An O atom (bonded to 4 Zn; 1.91 Å from the defect) at an O vacancy (charge +2; the missing O was bonded to 4 Zn; nearest metals Zn at 1.7 Å, Zn at 2.1 Å, Zn at 2.9 Å, Zn at 2.9 Å and Zn at 3.0 Å) in amorphous In-Zn oxide (In:Zn = 1:5) was studied in LAK on r2SCAN geometries (remark: such values missed their lab check; a learned potential made the glass), where its ¹⁷O NMR quadrupolar coupling parameter C_Q equals 2.12 MHz.
An O atom (bonded to 2 In, 1 Ga and 1 Zn at 1.90 to 2.40 Å) in low-density a-InGaZnO4 model with ρ = 5.53 g·cm⁻³ (defect-free quenched configuration #1) was studied in LAK on r2SCAN geometries (remark: such values missed their lab check; a learned potential made the glass), where its ¹⁷O NMR quadrupolar coupling parameter C_Q equals 2.70 MHz.
Within r2SCAN meta-GGA, an O atom (bonded to 4 Zn; 3.89 Å from the defect) at an O vacancy (charge 0; the missing O was bonded to 4 Zn; nearest metals Zn at 1.5 Å, Zn at 1.6 Å, Zn at 2.3 Å, Zn at 2.4 Å and Zn at 3.6 Å) in amorphous Ga-Zn mixed oxide with a molar Ga-to-Zn ratio of 1:5 (remark: such values missed their lab check; a learned potential made the glass) is found to have a ¹⁷O NMR quadrupolar coupling parameter C_Q of 1.95 MHz and a quadrupolar asymmetry of 0.88.
An O atom (bonded to 2 In, 1 Ga and 1 Zn; 3.13 Å from the defect) at interstitial H (charge -1; as H on metal; nearest metals Zn at 1.6 Å, In at 1.9 Å, In at 3.0 Å, Zn at 3.3 Å and Zn at 3.3 Å) in amorphous In-Ga-Zn-O (In:Ga:Zn = 2:2:1) was studied in HSE06 on r2SCAN geometries (remark: such values missed their lab check; a learned potential made the glass; usually not the lowest form at this charge; includes a lasting rearrangement of the glass), where its ¹⁷O NMR quadrupolar coupling parameter C_Q equals -2.35 MHz.
An O atom (bonded to 2 In, 1 Ga and 1 Zn; 3.53 Å from the defect) at an O vacancy holding one H (charge -1; as H on metal; the missing O was bonded to 2 In and 2 Zn; nearest metals In at 1.7 Å, Zn at 1.9 Å, Zn at 2.0 Å, Zn at 2.6 Å and Zn at 3.3 Å) in amorphous In-Ga-Zn oxide (In:Ga:Zn = 1:1:2) was studied in LAK on r2SCAN geometries (remark: such values missed their lab check; a learned potential made the glass; it may ionize in a larger cell; metals trap two of the electrons, and in HSE06 such forms are almost never as stable as charge +1; includes a lasting rearrangement of the glass), where its ¹⁷O NMR quadrupolar coupling parameter C_Q equals -3.67 MHz.
An O atom (bonded to 1 In and 3 Zn at 1.93 to 2.25 Å) in amorphous In-Ga-Zn oxide (In:Ga:Zn = 4:2:3) (defect-free, quenched sample 6) was studied in HSE06 on r2SCAN geometries (remark: such values missed their lab check; a learned potential made the glass; the sign means little, as η is near 1), where its ¹⁷O NMR quadrupolar coupling parameter C_Q equals 2.21 MHz.
Within HSE06 on r2SCAN geometries, an O atom (bonded to 4 In; 3.63 Å from the defect) at interstitial H (charge -1; as a hydroxyl; nearest metals In at 2.6 Å, In at 2.7 Å, In at 3.0 Å, In at 3.1 Å and In at 3.2 Å) in amorphous In2O3 (remark: such values missed their lab check; a learned potential made the glass; it may ionize in a larger cell; metals trap two of the electrons, and in HSE06 such forms are almost never as stable as charge +1; includes a lasting rearrangement of the glass) is found to have a ¹⁷O NMR quadrupolar coupling parameter C_Q of -1.64 MHz.
Within r2SCAN meta-GGA, an O atom (bonded to 1 Ga and 2 Zn; to 1 In, 1 Ga and 2 Zn without the defect; 2.83 Å from the defect) at an O vacancy holding one H (charge -1; as H on metal; the missing O was bonded to 1 In and 2 Zn; nearest metals Zn at 1.9 Å, Zn at 1.9 Å, In at 2.5 Å, Zn at 3.0 Å and Ga at 3.1 Å) in amorphous In-Ga-Zn-O (In:Ga:Zn = 1:1:4) (remark: such values missed their lab check; a learned potential made the glass; metals trap two of the electrons, and in HSE06 such forms are almost never as stable as charge +1; includes a lasting rearrangement of the glass) is found to have a ¹⁷O NMR quadrupolar coupling parameter C_Q of 4.04 MHz and a quadrupolar asymmetry of 0.89.
Within LAK on r2SCAN geometries, an O atom (bonded to 2 Ga and 1 Zn; 3.72 Å from the defect) at an O vacancy holding two H (charge +2; as one H on metal and a hydroxyl; the missing O was bonded to 2 In, 1 Ga and 1 Zn; nearest metals Zn at 2.0 Å, Ga at 2.1 Å, In at 2.5 Å, In at 2.9 Å and Ga at 3.2 Å) in amorphous In-Ga-Zn-O (In:Ga:Zn = 1:2:1) (remark: such values missed their lab check; a learned potential made the glass) is found to have a ¹⁷O NMR quadrupolar coupling parameter C_Q of 5.09 MHz.
An O atom (bonded to 4 In; 2.85 Å from the defect) at interstitial H (charge +1; as a hydroxyl; nearest metals In at 2.6 Å, In at 2.7 Å, In at 2.7 Å, In at 3.0 Å and Ga at 3.0 Å) in amorphous In-Ga mixed oxide with a molar In-to-Ga ratio of 1:1 was studied in HSE06 on r2SCAN geometries (remark: such values missed their lab check; a learned potential made the glass; includes a lasting rearrangement of the glass; the sign means little, as η is near 1), where its ¹⁷O NMR quadrupolar coupling parameter C_Q equals -2.33 MHz.
An O atom (bonded to 3 In; 2.99 Å from the defect) at interstitial H (charge -1; as H on metal; nearest metals In at 1.9 Å, In at 1.9 Å, Zn at 2.8 Å, Zn at 2.9 Å and In at 3.1 Å) in amorphous In-Zn mixed oxide with a molar In-to-Zn ratio of 5:1 was studied in r2SCAN meta-GGA (remark: such values missed their lab check; a learned potential made the glass; usually not the lowest form at this charge; includes a lasting rearrangement of the glass), where its ¹⁷O NMR quadrupolar coupling parameter C_Q equals 5.64 MHz and its quadrupolar asymmetry equals 0.51.
An O atom (bonded to 4 In; 3.08 Å from the defect) at an O vacancy holding one H (charge -1; as H on metal; the missing O was bonded to 3 In; nearest metals In at 1.8 Å, In at 2.0 Å, In at 2.5 Å, Zn at 2.6 Å and In at 3.6 Å) in amorphous In-Ga-Zn-O (In:Ga:Zn = 3:1:1) was studied in r2SCAN meta-GGA (remark: such values missed their lab check; a learned potential made the glass; metals trap two of the electrons, and in HSE06 such forms are almost never as stable as charge +1), where its ¹⁷O NMR quadrupolar coupling parameter C_Q equals 3.89 MHz and its quadrupolar asymmetry equals 0.61.
An O atom (bonded to 3 In and 1 Ga; 2.68 Å from the defect) at an O vacancy holding one H (charge +1; as H on metal; the missing O was bonded to 1 In and 2 Ga; nearest metals Ga at 1.8 Å, In at 2.0 Å, Ga at 2.7 Å, Zn at 3.2 Å and In at 3.3 Å) in amorphous In-Ga-Zn-O (In:Ga:Zn = 2:1:1) was studied in r2SCAN meta-GGA (remark: such values missed their lab check; a learned potential made the glass; the sign means little, as η is near 1), where its ¹⁷O NMR quadrupolar coupling parameter C_Q equals -3.26 MHz and its quadrupolar asymmetry equals 0.96.
Within LAK on r2SCAN geometries, an O atom (bonded to 4 In; 3.62 Å from the defect) at interstitial H (charge -1; as a hydroxyl; nearest metals Zn at 2.0 Å, In at 2.4 Å, In at 2.7 Å, In at 2.7 Å and In at 3.0 Å) in amorphous In-Zn mixed oxide with a molar In-to-Zn ratio of 1:1 (remark: such values missed their lab check; a learned potential made the glass; metals trap two of the electrons, and in HSE06 such forms are almost never as stable as charge +1; the sign means little, as η is near 1) is found to have a ¹⁷O NMR quadrupolar coupling parameter C_Q of 2.55 MHz.
An O atom (bonded to 2 In and 2 Zn; 3.75 Å from the defect) at an O vacancy (charge 0; the missing O was bonded to 1 In and 3 Zn; nearest metals In at 1.5 Å, Zn at 1.8 Å, Zn at 1.9 Å, Zn at 2.6 Å and Zn at 3.0 Å) in amorphous In-Ga-Zn-O (In:Ga:Zn = 5:1:6) was studied in LAK on r2SCAN geometries (remark: such values missed their lab check; a learned potential made the glass), where its ¹⁷O NMR quadrupolar coupling parameter C_Q equals -2.16 MHz.
An O atom (bonded to 1 In and 3 Zn; 3.55 Å from the defect) at interstitial H (charge +1; as a hydroxyl; nearest metals Zn at 2.3 Å, Zn at 2.4 Å, Ga at 2.5 Å, In at 2.9 Å and In at 2.9 Å) in amorphous In-Ga-Zn-O (In:Ga:Zn = 2:1:3) was studied in HSE06 on r2SCAN geometries (remark: such values missed their lab check; a learned potential made the glass), where its ¹⁷O NMR quadrupolar coupling parameter C_Q equals 1.57 MHz.